Calculations on a Zn atom (neighbours O at 1.92, 1.96, 2.00 and 2.33 Å; nearest metal Zn at 2.93 Å; 1.73 Å from the defect) at an O vacancy (charge +1; the missing O was bonded to 1 In and 2 Zn; nearest metals Zn at 1.7 Å, In at 1.9 Å, Zn at 2.3 Å, In at 3.3 Å and Zn at 3.3 Å) in amorphous InGaZnO4 (cooled at 270 K/ps) with LAK on r2SCAN geometries (remark: a learned potential made the glass; it may ionize in a larger cell; this form is never the stable one in HSE06) yield a site-projected s spin magnetisation (PAW sphere) of 0.010 electrons, a l = 1 projected spin population in the atom's PAW augmentation sphere of 0.014 electrons and a d-orbital spin population in the atom's PAW sphere of 0.014 electrons.